DFT results

According to DFT-r2SCAN, the La-Rh-Ir compound La₂Rh₃Ir (R3̄m) has a wavelength (dip in reflectance) of 480 nm and a reflectance (dip in reflectance) of 51 %. According to DFT-r2SCAN, VCrC₂ (vanadium chromium carbide) (R3̄m) has a wavelength (dip in reflectance) of 670 nm and a reflectance (dip in reflectance) of 55 %. According to DFT-r2SCAN, YHf₂N₃ (yttrium hafnium nitride) (P3̄m1) has a wavelength (dip in reflectance) of 420 nm and a reflectance (dip in reflectance) of 2 %. At the DFT-r2SCAN level, Ti₂PtAs₂ (titanium platinum arsenide) (P6₃/mmc) shows a wavelength (dip in reflectance) of 400 nm and a reflectance (dip in reflectance) of 38 %. At the DFT-r2SCAN level, Pr₃Ni₄Ge₄ (praseodymium nickel germanide) (Immm) shows a wavelength (dip in reflectance) of 480 nm and a reflectance (dip in reflectance) of 34 %. At the DFT-r2SCAN level, ZrZn2In (P4/mmm) shows a wavelength (dip in reflectance) of 680 nm and a reflectance (dip in reflectance) of 41 %. According to DFT-r2SCAN, Ir₂Ga₂Si (iridium gallium silicide) (P3̄m1) has a wavelength (dip in reflectance) of 570 nm and a reflectance (dip in reflectance) of 33 %. According to DFT-r2SCAN, Sc3IrAl3Ge2 (P-62m) has a wavelength (dip in reflectance) of 500 nm and a reflectance (dip in reflectance) of 46 %. According to DFT-r2SCAN, Sr₂AgGe₂ (strontium silver germanide) (C2/m) has a wavelength (dip in reflectance) of 610 nm and a reflectance (dip in reflectance) of 38 %. At the DFT-r2SCAN level, the Ca-Ir-Al compound CaIr₂Al₂ (P4/mbm) shows a wavelength (dip in reflectance) of 400 nm and a reflectance (dip in reflectance) of 44 %. According to DFT-r2SCAN, the Sr-Ca-Pd-Al compound SrCaPd₂Al₄ (Amm2) has a wavelength (dip in reflectance) of 520 nm and a reflectance (dip in reflectance) of 42 %. At the DFT-r2SCAN level, CuBa₄Sb₃O₁₂ (Im3̄m) shows a wavelength (dip in reflectance) of 630 nm and a reflectance (dip in reflectance) of 10 %. According to DFT-r2SCAN, the Pd-Au-In compound Pd₃Au₂In₂ (R3̄m) has a wavelength (dip in reflectance) of 460 nm and a reflectance (dip in reflectance) of 42 %. According to DFT-r2SCAN, the Fe-Pt-Zn compound FePt₂Zn (I4/mmm) has a wavelength (dip in reflectance) of 450 nm and a reflectance (dip in reflectance) of 53 %. According to DFT-r2SCAN, Ca2AuGa5 (Cmcm) has a wavelength (dip in reflectance) of 480 nm and a reflectance (dip in reflectance) of 59 %. At the DFT-r2SCAN level, ordered SrIn₀.₈Ga₀.₂ (P4/mmm) shows a wavelength (dip in reflectance) of 550 nm and a reflectance (dip in reflectance) of 51 %. At the DFT-r2SCAN level, AlB2-type Ga₂Ba (P6/mmm) shows a wavelength (dip in reflectance) of 600 nm and a reflectance (dip in reflectance) of 23 %. At the DFT-r2SCAN level, MgCo2B2 (Fddd) shows a wavelength (dip in reflectance) of 490 nm and a reflectance (dip in reflectance) of 40 %. At the DFT-r2SCAN level, the U-Tc-Ni compound UTcNi₂ (P4/mmm) shows a wavelength (dip in reflectance) of 580 nm and a reflectance (dip in reflectance) of 55 %. At the DFT-r2SCAN level, the Hf-Pd-Ag compound HfPdAg (I4mm) shows a wavelength (dip in reflectance) of 410 nm and a reflectance (dip in reflectance) of 36 %. According to DFT-r2SCAN, the Pd-Pt-Zn compound PdPt₅Zn₂ (Pbam) has a wavelength (dip in reflectance) of 650 nm and a reflectance (dip in reflectance) of 64 %. According to DFT-r2SCAN, YbPd₃B (ytterbium palladium boride) (Pm3̄m) has a wavelength (dip in reflectance) of 720 nm and a reflectance (dip in reflectance) of 36 %. According to DFT-r2SCAN, the Er-Pd-In compound ErPdIn (P6̄2m) has a wavelength (dip in reflectance) of 560 nm and a reflectance (dip in reflectance) of 46 %. According to DFT-r2SCAN, La₂AuGe₃ (lanthanum gold germanide) (Fmmm) has a wavelength (dip in reflectance) of 480 nm and a reflectance (dip in reflectance) of 43 %.